| crystal | space group | case | functional | spin population summed over all Hf atoms [electrons] | spin population summed over all La atoms [electrons] | spin population summed over all O atoms [electrons] |
|---|---|---|---|---|---|---|
| monoclinic hafnium(IV) oxide | P2$_1$/c | La–vacancy defect pair (La$_{\mathrm{Hf}}$–V$_{\mathrm{O}}$), charge -2, spin 1/2, on the O site with 3 Hf at a mean 2.08 Å, about C1 symmetry | PBEsol on HSE06 geometries | 0.60 | 0.04 | 0.36 |